crystal; system; theory; remark; ground-state QTAIM charge of Hf [e]; Hf Bader charge (core-hole state, incl. hole charge) [e]
fluorinated monoclinic HfO2(001) surface with 7.6 bridging F atoms per nm²; "surface Hf atom (bonded to 4 O and 2 F, and to N of the adsorbate; 1.0 Å below the adsorbate-free surface's top heavy atom) beside intact adsorbed NH3, 0.95 nm⁻² coverage"; r2SCAN on r2SCAN+rVV10 geometries; "one of several forms of this termination; the surface is metastable, as it has a lower form"; 2.65; 2.81